| formula | space group | case | functional | remark | vertical emission energy if radiative (electron capture at charge +3) [eV] |
|---|---|---|---|---|---|
| monoclinic HfO2 | P21/c | interstitial Rh, net spin 0 μB at charge +3 and 1 μB at charge +2 | HSE06 | a lower electronic state was found; such energies were too low in their lab check | 2.15 |